DFT results

## an O vacancy holding one H in amorphous In-Ge oxide (In:Ge = 5:1)
HSE06 (relaxed in HSE06) results
remark: a learned potential made the glass; not checked against measurements; the RPA puts such levels lower in energy; some of its traps are shallow in r2SCAN, and may ionise in a larger cell
spread (1σ) of the +1/-1 defect transition level over sites: 0.37 eV
SD of the (+1/-1) CTL over sites, with any downhill hop taken in both charge states: 0.33 eV

## N on O's site in amorphous Ga-Zn oxide (Ga:Zn = 2:1)
HSE06 results
remark: a learned potential made the glass; not checked against measurements, and a related check on crystals missed; a single hole may be bound too weakly
spread (1σ) of the +1/0 defect transition level over sites: 0.29 eV
spread (1σ) of the 0/-1 defect transition level over sites: 0.38 eV
intersite standard deviation of the height of the (+1/0) level above the top of the valence band: 0.29 eV
intersite standard deviation of the height of the (0/-1) level above the top of the valence band: 0.47 eV

## H interstitial in 1:2:4 (Al:Sn:Zn) amorphous Al-Sn-Zn oxide
r2SCAN results
remark: a learned potential made the glass; not checked against measurements; the RPA puts such levels lower in energy
standard deviation over sites of the (+1/-1) transition level (only hydride configurations counted for charge -1): 0.25 eV